Computed values

Compound & Case & Theory & Remark & Barrier to permeation (highest point of the easiest path through the glass, relative to the free gas) [eV] & Barrier to diffusion (highest point of the easiest path through the glass, relative to the lowest site) [eV] \\
\hline
amorphous SiO2 of low density & one HF molecule, at one cell's bottleneck, in a ring of 9 Si and 9 O atoms, centred 2.56 Å from the nearest atom of the undisturbed glass, closest contact H to O 2.08 Å & PBE0-D3(BJ) on r²SCAN+rVV10 geometries & not checked against measurements; the glass is a bond-switching model; a lower path may be missing & -0.11 & 0.27 \\